Computed values

## additional Ru atom in carbon-doped oxide (SiCOH) with one methyl per Si atom, net charge 0, mean of per-cell minimum-energy sites
r2SCAN results
remark: this method missed its lab check; the glass is a bond-switching model
distance from Ru to its nearest atom: 1.55 Å

## Ru interstitial in a-Nb2O5, net charge +1, mean of per-cell minimum-energy sites
r2SCAN results
remark: this method missed its lab check; a learned potential made the glass; charge or spin leaves the guest in some cells
distance from Ru to its nearest atom: 2.00 Å

## Ru interstitial in a-Ta2O5, net charge +3, mean of per-cell minimum-energy sites
r2SCAN results
remark: this method missed its lab check; a learned potential made the glass
distance from Ru to its nearest atom: 1.96 Å

## Cu [Fm-3m, no. 225], substitutional Ru on the Cu site at the 1/2⟨110⟩ edge dislocation, slip vector 1/2⟨110⟩ on (111), line sense along ⟨112⟩, one defect per 8.7 Å of dislocation length
PBEsol results
distance from Ru to its nearest atom (at the core): 2.48 Å
Löwdin charge of Ru (at the core): -0.48 e
distance of its best site from the core's centre: 4.3 Å
excess Voronoi volume of its best site in the clean core: 5.9 %

## an extra Ru atom in hydrogenated amorphous silicon carbonitride (SiCN:H) with 39% H, charge 0, mean over cells' lowest sites
r2SCAN results
remark: this method missed its lab check; the glass is a bond-switching model
distance from Ru to its nearest atom: 1.60 Å

## Ru interstitial in a-Al3O3N, net charge +1, mean of per-cell minimum-energy sites
r2SCAN results
remark: this method missed its lab check; a learned potential made the glass
distance from Ru to its nearest atom: 2.12 Å

## amorphous BN (sp²-bonded) containing one interstitial Ru atom, net charge 0, mean of per-cell minimum-energy sites
r2SCAN results
remark: this method missed its lab check; the glass is a bond-switching model
distance from Ru to its nearest atom: 2.08 Å

## Rh [Fm-3m, no. 225], substitutional Ru on the Rh site at the 1/2⟨110⟩ edge dislocation, slip vector 1/2⟨110⟩ on (111), line sense along ⟨112⟩, one defect per 9.3 Å of dislocation length
PBEsol results
distance from Ru to its nearest atom (in the bulk): 2.66 Å
Löwdin charge of Ru (in the bulk): 0.18 e